DFT results

| Formula | Symmetry | System | Method | Remark | Result |
|---|---|---|---|---|---|
| GaAlSb₂ | P4̄m2 | P substitutional on Ga (PGa), ordered phase of the alloy | DD-RSH-CAM | - | ZPL (h⁺ capture at q = 0) 0.58 eV; lattice relaxation energy for hole capture by the 0 charge state 0.09 eV; photoluminescence peak energy for radiative recombination of a valence-band hole with the defect in charge state 0 0.49 eV; PL FWHM (300 K, hole capture, initial charge 0) 0.16 eV |
| magnesium aluminate spinel | - | vanadium substitutional on Al | DD-RSH-CAM | this method missed its lab check on levels | zero-phonon energy for electron capture at a centre of charge +1 5.78 eV; relaxation energy E_rel (electron capture, initial charge +1) 1.31 eV; average phonon energy ⟨ħω⟩ for electron trapping at a defect of charge +1 92 meV; Huang–Rhys factor S (lower bound, electron capture, q = +1) 14.3; classical barrier height Eb for radiationless electron capture at defect charge +1 3.80 eV; emission peak energy for radiative electron capture in charge state +1 4.47 eV |
| luzonite Ga₃AlAs₄ | - | Ru substitutional on Ga (RuGa), ordered phase of the alloy | r2SCAN with HSE06 band edges | - | zero-phonon energy for electron capture at a centre of charge +1 0.88 eV; relaxation energy E_rel (electron capture, initial charge +1) 0.16 eV; average phonon energy ⟨ħω⟩ for electron trapping at a defect of charge +1 23 meV; Huang–Rhys factor S (lower bound, electron capture, q = +1) 7.2; classical barrier height Eb for radiationless electron capture at defect charge +1 0.79 eV; PL FWHM (300 K, electron capture, initial charge +1) 0.22 eV |
| InAl3P4 | P-43m | Fe on Al's site, an ordered alloy | hybrid DFT (HSE06) | this method missed its lab check on levels | zero-phonon energy for electron capture at a centre of charge 0 1.45 eV; relaxation energy E_rel (electron capture, initial charge 0) 0.14 eV; average phonon energy ⟨ħω⟩ for electron trapping at a defect of charge 0 44 meV; Huang–Rhys factor S (lower bound, electron capture, q = 0) 3.3; classical barrier height Eb for radiationless electron capture at defect charge 0 2.94 eV; emission peak energy for radiative electron capture in charge state 0 1.31 eV |
| cadmium telluride (CdTe) | - | Ti substitutional on Cd (TiCd) | r2SCAN+rVV10 with HSE06 band edges | this method missed its lab check on levels | ZPL (h⁺ capture at q = 0) 0.89 eV |
| HZO (HfZrO₄) | Cmmm | Co substitutional on Hf (CoHf) | DD-RSH-CAM | this method missed its lab check on levels | zero-phonon energy for electron capture at a centre of charge -1 3.97 eV; relaxation energy E_rel (electron capture, initial charge -1) 1.20 eV; average phonon energy ⟨ħω⟩ for electron trapping at a defect of charge -1 78 meV; Huang–Rhys factor S (lower bound, electron capture, q = -1) 15.3; classical barrier height Eb for radiationless electron capture at defect charge -1 1.60 eV; emission peak energy for radiative electron capture in charge state -1 2.77 eV |
| zeta-niobium pentoxide | - | Ir substitutional on Nb (IrNb) | r2SCAN with HSE06 band edges | - | zero-phonon energy for electron capture at a centre of charge +1 2.13 eV; relaxation energy E_rel (electron capture, initial charge +1) 0.60 eV; average phonon energy ⟨ħω⟩ for electron trapping at a defect of charge +1 80 meV; Huang–Rhys factor S (lower bound, electron capture, q = +1) 7.6; classical barrier height Eb for radiationless electron capture at defect charge +1 0.96 eV; PL FWHM (300 K, electron capture, initial charge +1) 0.54 eV |
| stibnite antimony trisulfide | - | Pd substitutional on Sb (PdSb), 4c site, 5-fold coordinated by sulfur, average site–S distance 2.70 Å | r2SCAN+rVV10 with HSE06 band edges | - | ZPL (h⁺ capture at q = -3) 0.97 eV; lattice relaxation energy for hole capture by the -3 charge state 0.45 eV; classical barrier for nonradiative hole capture in charge state -3 0.15 eV |
| MgZn₇Se₈ | F4̄3m | Ti substitutional on Zn (TiZn), ordered compound, not a random alloy, Wyckoff site 4b, 4 × Se at d_avg = 2.47 Å | hybrid DFT (HSE06) | this method missed its lab check on levels | ZPL (h⁺ capture at q = 0) 1.42 eV; lattice relaxation energy for hole capture by the 0 charge state 0.31 eV; ⟨ħω⟩ (h⁺ capture, initial q = 0) 25 meV; Huang–Rhys factor (lower bound) for hole capture in the 0 charge state 12.5; classical barrier for nonradiative hole capture in charge state 0 0.98 eV; photoluminescence peak energy for radiative recombination of a valence-band hole with the defect in charge state 0 1.11 eV |
| InAl₃As₄ | P4̄3m | Na substitutional on In (NaIn), ordered phase of the alloy | DD-RSH-CAM | not converged with the cell's size | zero-phonon energy for electron capture at a centre of charge -1 1.34 eV; relaxation energy E_rel (electron capture, initial charge -1) 0.30 eV; average phonon energy ⟨ħω⟩ for electron trapping at a defect of charge -1 30 meV; Huang–Rhys factor S (lower bound, electron capture, q = -1) 10.3; classical barrier height Eb for radiationless electron capture at defect charge -1 0.88 eV; emission peak energy for radiative electron capture in charge state -1 1.04 eV |
| tetragonal PbTiO3 | P4mm | Rh on Ti's site | hybrid DFT (HSE06) | a lower state may be missing | ZPL (h⁺ capture at q = -2) 2.26 eV; lattice relaxation energy for hole capture by the -2 charge state 1.54 eV; ⟨ħω⟩ (h⁺ capture, initial q = -2) 49 meV; Huang–Rhys factor (lower bound) for hole capture in the -2 charge state 31.1; classical barrier for nonradiative hole capture in charge state -2 0.08 eV |
| Ga₃AlP₄ | P4̄3m | Co substitutional on Al (CoAl), ordered phase of the alloy | r2SCAN with HSE06 band edges | this method missed its lab check on levels | zero-phonon energy for electron capture at a centre of charge 0 1.66 eV; relaxation energy E_rel (electron capture, initial charge 0) 0.26 eV; average phonon energy ⟨ħω⟩ for electron trapping at a defect of charge 0 34 meV; Huang–Rhys factor S (lower bound, electron capture, q = 0) 7.6; classical barrier height Eb for radiationless electron capture at defect charge 0 1.92 eV; PL FWHM (300 K, electron capture, initial charge 0) 0.29 eV |
| rhombohedral perovskite lanthanum aluminate | - | Ni interstitial (Niᵢ) | DD-RSH-CAM | a lower state may be missing; this method missed its lab check on levels | zero-phonon energy for electron capture at a centre of charge +2 3.36 eV; relaxation energy E_rel (electron capture, initial charge +2) 1.54 eV; average phonon energy ⟨ħω⟩ for electron trapping at a defect of charge +2 81 meV; Huang–Rhys factor S (lower bound, electron capture, q = +2) 18.9; classical barrier height Eb for radiationless electron capture at defect charge +2 0.54 eV; emission peak energy for radiative electron capture in charge state +2 1.83 eV |
| InAlP₂ | P4̄m2 | Ba substitutional on In (BaIn) | r2SCAN with HSE06 band edges | this method missed its lab check on levels | zero-phonon energy for electron capture at a centre of charge 0 1.46 eV; relaxation energy E_rel (electron capture, initial charge 0) 0.27 eV; average phonon energy ⟨ħω⟩ for electron trapping at a defect of charge 0 26 meV; Huang–Rhys factor S (lower bound, electron capture, q = 0) 10.5; classical barrier height Eb for radiationless electron capture at defect charge 0 1.29 eV; PL FWHM (300 K, electron capture, initial charge 0) 0.29 eV |
| GaAl₃P₄ | P4̄3m | Sr substitutional on Ga (SrGa), ordered phase of the alloy | DD-RSH-CAM | this method missed its lab check on levels | zero-phonon energy for electron capture at a centre of charge 0 1.67 eV; relaxation energy E_rel (electron capture, initial charge 0) 0.23 eV; average phonon energy ⟨ħω⟩ for electron trapping at a defect of charge 0 35 meV; classical barrier height Eb for radiationless electron capture at defect charge 0 2.23 eV; emission peak energy for radiative electron capture in charge state 0 1.44 eV; PL FWHM (300 K, electron capture, initial charge 0) 0.28 eV |
| 1T-hafnium disulfide | P3̄m1 | Cu substitutional on Hf (CuHf) | DD-RSH-CAM | a lower state may be missing; a charge may not be stable; this method missed its lab check on levels | zero-phonon energy for electron capture at a centre of charge -1 1.60 eV; relaxation energy E_rel (electron capture, initial charge -1) 0.40 eV; average phonon energy ⟨ħω⟩ for electron trapping at a defect of charge -1 26 meV; Huang–Rhys factor S (lower bound, electron capture, q = -1) 15.5; classical barrier height Eb for radiationless electron capture at defect charge -1 0.91 eV; emission peak energy for radiative electron capture in charge state -1 1.20 eV |